How well do first-principles methods describe Fe3C-type Pt3Si?

Density: lab: 17.19 g/cm³ (β, CFe3 type) | calculated: r2SCAN 17.17 g/cm³; PBEsol 17.44 g/cm³; PBE 16.78 g/cm³